Calculated properties

According to DFT (PBEsol), manganese ruthenium phosphide (MnRuP2) (No. 11) has a density of states within about 0.2 eV of the Fermi level of 0.577 states/eV per atom. At the r2SCAN meta-GGA level, intermetallic LiRhSc2 (No. 225) shows a density of states within about 0.2 eV of the Fermi level of 0.603 states/eV per atom, a mean Fermi velocity of 4.128 10⁵ m/s, a shear modulus (Hill average) of 27.64 GPa, a Young's modulus (Hill average) of 75.21 GPa, an elastic constant C11 of 145.9 GPa and an elastic constant C12 of 62.19 GPa. At the DFT-LDA level, intermetallic MoCo2 (No. 227) shows a density of states within about 0.2 eV of the Fermi level of 1.755 states/eV per atom, a spin polarisation near the Fermi level of -7.50 % and a largest spin moment on one atom of 0.271 μB. According to DFT-LDA, intermetallic LaZn (No. 221) has a density of states within about 0.2 eV of the Fermi level of 0.998 states/eV per atom, a mean Fermi velocity of 4.289 10⁵ m/s, a Drude plasma energy (mean over directions) of 5.058 eV and a resistivity times mean free path, ρλ (mean over directions) of 10.76 10⁻¹⁶ Ω m².